Q: What does r2SCAN give for tetragonal Mo5Si3 (I4/mcm, tetragonal) (W5Si3-type structure, in tension along [001], other stresses relaxed) (remark: past the first instability in r2SCAN)?
A: The interatomic distance for the most elongated Mo–Mo neighbor pair under 10% tensile strain is 2.692 angstrom, the interatomic distance for the most elongated Mo–Mo neighbor pair under 12.5% tensile strain is 2.753 angstrom, the interatomic distance for the most elongated Mo–Mo neighbor pair under 15% tensile strain is 2.814 angstrom, the interatomic distance for the most elongated Mo–Mo neighbor pair under 17.5% tensile strain is 2.875 angstrom, the interatomic distance for the most elongated Mo–Mo neighbor pair under 20% tensile strain is 2.937 angstrom and the interatomic distance for the most elongated Mo–Mo neighbor pair under 22.5% tensile strain is 2.998 angstrom.

Q: What does r2SCAN give for Pd migration by the vacancy mechanism in Ni2Al3 (P-3m1) (on Al's site, paired with a vacancy of Al) (remark: not checked against measurements; the host rearranges differently round the pair and the lone vacancy; in the lowest pair an atom of Ni has filled the Al vacancy and left its own site empty)?
A: The vacancy–solute binding energy, positive for attraction is 0.32 eV.

Task: estimate the r2SCAN+rVV10 result for the reaction CCTBA → CO* + C11H10Co2O5* (dissociative adsorption) on bare W(110) (1.13 nm² cell) (remark: not checked against measurements).
Answer: reaction energy from separated reactants to product -6.04 eV and E(product, best site found) − E(separated reactants) -8.98 eV

Q: What does LDA give for perovskite-type SrHfO3 co-doped on the Sr sublattice with 1 Bi and 1 Na per 8 formula units (lowest arrangement found, stress-free, space group Pm, pseudocubic axes a ≤ b ≤ c) (remark: not checked against measurements; functionals give different space groups; the cell is polar, so this may be a frozen ferroelectric's response; includes local shifts around the defects)?
A: The ionic polarization calculated from formal charges is 5.2 μC/cm².

Task: estimate the r2SCAN on HSE06 geometries result for a Mo dopant on a Ga site in GaN (charge +2, spin 1/2, about Cs symmetry, nucleus: Ga with 4 N at 1.91 to 2.02 Å, 3.25 Å from the atom with the most spin, mean of 2 alike).
Answer: ⁶⁹Ga quadrupolar coupling constant CQ 26.3 MHz and spin density integrated over the atom's Voronoi cell 0.011 electrons

Q: What does DD-r2SCAN give for a vacancy of O in wurtzite BeO (P63mc) (net spin 0 μB at charge +2 and 1 μB at charge +1) (remark: such values missed their lab check)?
A: The Eem for electron capture at q = +2 (vertical, if radiative) is 4.43 eV, the vertical optical ionization energy, electron to the conduction band, initial charge state +1 is 8.60 eV, the classical (Franck-Condon) emission energy for radiative hole capture at charge +1 is 3.11 eV and the E_abs for hole photoemission to the valence band from q = +2 (vertical) is 7.28 eV.

Task: estimate the harmonic transition-state theory on optB88-vdW//rev-vdW-DF2 result for Ir(CH2CHCH2)2* + H* -> Ir(CH2CHCH2)* + CH3CHCH2* on Ir (100) (remark: the same calculation in rev-vdW-DF2 missed its lab check on barriers; only an estimate, as no saddle converged).
Answer: log₁₀(k1/s⁻¹), forward step, per site with θ = 1 for each adsorbed reactant, T = 200 °C -2.0, log₁₀(k1/s⁻¹), forward step, per site with θ = 1 for each adsorbed reactant, T = 300 °C 0.7, log₁₀(k1/s⁻¹), forward step, per site with θ = 1 for each adsorbed reactant, T = 400 °C 2.5 and log₁₀(k_−1/s⁻¹), reverse step, per site with θ = 1 for each reacting adsorbate, T = 300 °C 3.4

Task: estimate the HSE06-D3(BJ)//r2SCAN+rVV10 result for the etch step (*Ge)2(*GeH)Ge(OH) + H2O(g) → (*Ge)2Ge(OH)2 + *GeH2 (H2O breaking the Ge-Ge dimer bond) on H/Ge(100)-(2×1) with H-Ge-Ge-H dimers (1.28 nm² cell) (remark: its k-points omit Γ, so the gap may be too wide).
Answer: calculated electronic band gap of the thin slab prior to the step, with surface states included 1.75 eV, vacuum-referenced highest occupied eigenvalue of the slab prior to the step -5.12 eV, slab LUMO energy vs. vacuum before the reaction step -3.37 eV, calculated thin-slab band gap including surface states at the transition state 1.78 eV and calculated band gap of the thin slab with adsorbed products, including surface states 1.83 eV

Q: What does r2SCAN give for the fluorine-on-oxygen substitutional defect in amorphous indium-gallium-zinc oxide (In:Ga:Zn molar ratio of 2:1:1) (at an O site originally bonded to Ga at 1.87 Å, In at 2.10 Å, In at 2.25 Å) (remark: a learned potential made the glass; not checked against measurements; one site in one model)?
A: The Fermi level, counted upwards from the conduction band minimum, at which the ion takes two electrons and parts into a neutral O vacancy and a distant ion (charge +1) is 0.93 eV.

Task: estimate the BEEF-vdW on rescaled rev-vdW-DF2 geometries result for subsurface interstitial F under the N-terminated ε-TaN(10-11) surface (the most weakly bound atom of an adsorbed layer of 4.8 F atoms/nm² (4 per cell), with the others left on the surface, most stable site 2.15 to 4.3 Å deep) (remark: the same calculation in rev-vdW-DF2 missed its lab check on pure metals).
Answer: energy difference ΔE with respect to F at the surface adsorption site 3.38 eV

Task: estimate the PBEsol on HSE06 geometries result for a Li dopant on an Al site adjacent to a Ca dopant on an Al site in AlN (charge 0, spin 1/2, about C1 symmetry, nucleus: Al with 4 N at 1.84 to 1.99 Å, 1.99 Å from the atom with the most spin) (remark: the isotropic part lacks core polarization).
Answer: ²⁷Al isotropic hyperfine coupling constant -3.62 MHz and ²⁷Al anisotropic hyperfine constant b (A∥ = a + 2b) 1.75 MHz

Task: estimate the LAK on r2SCAN geometries result for a Zn atom (bonded to 4 O; 2.49 Å from the defect) at an O vacancy (charge +2; the missing O was bonded to 2 Ga and 1 Zn; nearest metals Ga at 1.7 Å, Ga at 2.3 Å, Zn at 2.5 Å, Ga at 3.4 Å and Zn at 3.7 Å) in a-InGaZnO (In:Ga:Zn = 2:3:1) (remark: such values missed their lab check; a learned potential made the glass; includes a lasting rearrangement of the glass).
Answer: nuclear quadrupole coupling constant C_Q of ⁶⁷Zn -22.0 MHz

Task: estimate the HSE06 result for a Se substitutional in diamond (C) (charge +1, 1 unpaired electron) (remark: from a small supercell, whose images affect the defect strongly).
Answer: on-site force constant of Se along the softest direction 37.9 eV/Å², middle eigenvalue of the on-site force-constant matrix of Se 47.8 eV/Å² and Se self-force constant along the stiffest principal axis 52.5 eV/Å²

Q: What does HSE06-D3(BJ)//r2SCAN+rVV10 with a ωB97M-V cluster correction give for the etch step (*N)SiF3 + Cl2(g) → *NCl + SiClF3(g) (Cl2 breaking the last Si-N back bond; once the site has reacted with 2 HF; the site also has a dative bond) on NH2/NH-terminated β-Si3N4(0001) (6.0 NH2/nm², 6.0 NH/nm²) (1.50 nm² cell) (remark: r2SCAN+rVV10 missed its lab check on barriers; a higher saddle may lie on the way; a lower path may exist; other bonds change too; the by-product is still bonded; the reference surface relaxed to a lower form)?
A: The activation energy of the reverse reaction starting from the adsorbed products is 1.88 eV.

Task: estimate the harmonic transition-state theory on r2SCAN+rVV10//rev-vdW-DF2 result for the reaction Ru(C2H5)Cp(CO)2* → Ru(C2H5)(CO)2* + (Cp)* on Ru(10-15) precovered with 8.9 CO per nm² (1.69 nm² cell) (remark: the same calculation in rev-vdW-DF2 missed its lab check on clean surfaces' barriers; the barrier may be far too high, as the path may not begin at the reactant's lowest pose; DFT didn't follow the whole path; may be too fast, as any rise to the separated fragments isn't counted).
Answer: log₁₀ of the forward rate constant kf (s⁻¹) at 200 °C 3.2, log₁₀ of the forward rate constant kf (s⁻¹) at 300 °C 4.9 and log₁₀ of the forward rate constant kf (s⁻¹) at 400 °C 6.2

Q: What does r2SCAN give for Li_Cu in a-Cu50Ta50 (mean over sites) (remark: this method missed its lab check; a learned potential made the glass; only 1 site gave a value; sites were chosen for an easy hop of the host's atom)?
A: The vacancy-hop activation energy relative to Cu self-diffusion (migration barrier difference minus binding energy) is -0.40 eV.

Q: What does B3LYP-D4/C-PCM give for the water-induced splitting of the Si–N linkage of SiF3-NHSi(NH2)3 (a molecular model of silicon nitride) in aqueous media (3 further explicit waters, in pure water, associative path) (remark: this method missed its lab check; ωB97M-V's Si-N barriers are far below those from measured etch rates)?
A: The G(top) − G(bottom) at 25 °C for the two points that set the ωB97M-V barrier is 48.8 kJ/mol.

Task: estimate the RPBE//rev-vdW-DF2 result for MoH2(EtCp)2 adsorbed on Mo(110) precovered with 9.1 NH per nm² (1.75 nm² cell) (remark: the same calculation in rev-vdW-DF2 missed its lab check on clean surfaces; the layer rearranges into a higher form than its reference, and a lower one may exist; an adsorbate's ring lies on the surface, and has nearly left its metal; it may split as it lands; the layer has a lower arrangement that the search missed).
Answer: change in adsorbate binding energy from the clean surface (positive = weakened, negative = strengthened) 3.12 eV

Task: estimate the HSE06 on r2SCAN geometries result for a Ga atom (bonded to 4 O at 1.84 to 1.91 Å) in a-InGaZnO (In:Ga:Zn = 1:4:1) (defect-free, quenched sample 5) (remark: such values missed their lab check; a learned potential made the glass).
Answer: C_Q(⁷¹Ga) -14.8 MHz

Q: What does TASK on r2SCAN+rVV10 geometries give for the short-circuited Mo(110)/Pca2_1-Hf0.5Zr0.5O2(001)/Mo(110) heterostructure (8 cation planes thick, ordered alloy, bcc Mo strained to fit the film, abrupt single-domain model, polarization counted from cubic fluorite, with 1/6 O added for each outermost cation at its top interface, polarized toward the top interface) (remark: not checked against measurements)?
A: The Ez in the film (+z along the out-of-plane polarization) is 0.2 MV/cm.

Task: estimate the binary-encounter-Bethe (BEB) theory on G0W0 levels//ωB97X-D3(BJ) result for gaseous Mo(cod)(CO)2 (name: dicarbonyl(1,5-cyclooctadiene)molybdenum) (remark: not checked against measurements).
Answer: total EI cross section (50 eV) 33.6 Å², total EI cross section (70 eV) 35.4 Å², total EI cross section (100 eV) 34.3 Å², total EI cross section (200 eV) 27.3 Å², total EI cross section (500 eV) 16.0 Å² and total EI cross section (1000 eV) 9.74 Å²

Q: What does ωB97M-V//ωB97X-D3(BJ) give for the gas-phase proton-transfer reaction NbF5 + CH3SH → Nb(CH3S)F4 + HF?
A: The Eckart tunneling coefficient of the highest-lying transition state at 100 °C is 1, the Eckart tunneling coefficient of the highest-lying transition state at 200 °C is 1, the Eckart tunneling coefficient of the highest-lying transition state at 300 °C is 1 and the Eckart tunneling coefficient of the highest-lying transition state at 400 °C is 1.

Task: estimate the RPBE//rev-vdW-DF2 result for the reaction TiCpCl* → Ti(Cp)* + Cl* on Si/Ti-terminated C54-TiSi2(131) (axes a < b < c).
Answer: activation energy from the adsorbed reactant 0.99 eV

Task: estimate the ωB97M-V/SMD//B3LYP-D4 result for the fourth intermediate in the aqueous cleavage of the Si-O bond of SiF3-OAl(OH)3⁻ (a cluster model of a silicate of Al) by water (helped by H3PO4) (3 further explicit waters, etchant at 1 mol/L, associative path; at this point: adduct).
Answer: Si-O Wiberg bond order (bond to the leaving group) 0.46, charge of the central Si in Knizia's intrinsic atomic orbital scheme 1.93 e and charge of the departing O atom in the intrinsic atomic orbital basis -0.86 e